DFT results

Task: estimate the HISS result for a complex of one oxygen vacancy and 2 hydrogen atoms near the interface of Al2O3 on GaN(0001) (1.1 Å deep in a-Al2O3 on Ga-face GaN (0001), interface 1) (remark: one site in one model; includes a wider rearrangement of the stack; a lower structure may be missing; the passivant doesn't stay bonded at the defect; not checked against measurements).
Answer: dissociation energy into 2 free H atoms, Fermi level at the VBM of GaN 7.43 eV